{"formula": "K3CoBr5", "sg": "Pnma", "xc": "r2SCAN+U+rVV10", "largest atomic moment [μB]": 2.57, "magnetisation [T]": 0.00, "lead of parallel spins over the best other order [meV per magnetic atom]": -1}